DFT results

WCl3 (R-3c)
functional: DFT (LDA)
remark: doubtful: a missing or small moment may come from starting with too little spin, or none
density of states within about 0.2 eV of the Fermi level: 0.725 states/eV per atom

Ag3Cu (Pmm2)
functional: SOGGA
volume: 15.2 Å³/atom

Sc4Se3SCl4 (Fmm2), +2% biaxial strain parallel to (001)
functional: HSE06+D3(BJ)
theoretical smallest direct gap: 2.663 eV
energy relative to the unstrained cell: 7.936 meV/atom
mean in-plane stress, positive in tension: 2.638 GPa

MgIrGa (I4mm), +2% biaxial strain parallel to (001)
functional: BLYP
theoretical band gap: 0.00 eV

GeSi3 (P3m1), at 8 GPa
functional: B1WC
theoretical smallest direct gap: 1.717 eV

Nb4TaMo3 (P4/mmm)
functional: DFT-HSE06
density of states within about 0.2 eV of the Fermi level: 0.729 states/eV per atom

Mg2Cd3Te5 (R3m)
functional: DFT-PBEsol
volume: 33.8 Å³/atom

Cs2SrZn2Se4 (C2/m)
functional: DFT-PBEsol
mean electronic relative permittivity: 5.202
long-wavelength refractive index (mean over directions): 2.281

MgCdPbZnSe4 (I-4), +1% uniaxial strain along [110]
functional: HSE12s
theoretical smallest direct gap: 2.807 eV

PtSi (Pm-3m), constrained to the RuSi lattice
functional: DFT-HSE06
density of states within about 0.2 eV of the Fermi level: 0.203 states/eV per atom
mean Fermi velocity: 13.18 10⁵ m/s

ScCu5 (P6/mmm)
functional: DFT-HSE06
volume: 14.2 Å³/atom

Ba2HfOS3 (Immm)
functional: DFT-r2SCAN
remark: without LO-TO splitting
highest zone-center phonon: 358 cm-1

B1 ZnS
functional: WC
density of states within about 0.2 eV of the Fermi level: 0.247 states/eV per atom
mean Fermi velocity: 3.641 10⁵ m/s

CaSnTeO6 (P312)
functional: PET-MAD-S 1.6 (machine-learned potential)
lowest optical phonon at the zone centre (negative if imaginary): 129.1 cm⁻¹
mean lattice thermal conductivity at 300 K: 10.80 W/(m K)
lattice thermal conductivity across the c axis at 300 K: 13.57 W/(m K)
lattice thermal conductivity along the c axis at 300 K: 5.266 W/(m K)
mean lattice thermal conductivity at 300 K with a single isotope of each element: 11.10 W/(m K)

HfZr4VN6 (P3m1)
functional: PET-OMat-S (machine-learned potential)
remark: not the ground state
volume: 11.5 Å³/atom

Bi2Sb4O8Te (P-1)
functional: DFT-r2SCAN
electron effective mass: 0.66 m_e